Compound; Symmetry; Case; Functional; Result; measured
scheelite-type potassium perrhenate; -; -; HSE06; "calculated Eg^dir 5.62 eV; calculated band gap with SOC 5.58 eV"; -
In₄Ta₄O₃(CN₂)F₁₆; I4mm; no spin; HSE06; "calculated Eg^dir 4.11 eV; crystallographic density Dx 4.05 g/cm3"; -
InS; P63/mmc; -; HSE06; "calculated Eg^dir 1.63 eV; calculated band gap with SOC 1.63 eV"; "InS (orthorhombic, Pnnm): band gap 2.07 eV (4.2 K); InS (β, orthorhombic): smallest direct gap 2.58 eV"
Sn2Sb2Te2Se3; P-3m1; -; HSE06; calculated Eg^dir 0.22 eV; -
NaScTi₂O₆; P2₁/m; -; PBE0; "calculated Eg^dir 5.79 eV; crystallographic density Dx 3.24 g/cm3"; -
Sn₂GeO₆; P4₂/mnm; -; HSE06; calculated Eg^dir 2.94 eV; -
strontium molybdate; P2₁/c; -; r2SCAN+U; calculated Eg^dir 3.60 eV; -
ordered LuI₂.₅Cl₀.₅; F222; -; HSE06; calculated Eg^dir 4.01 eV; -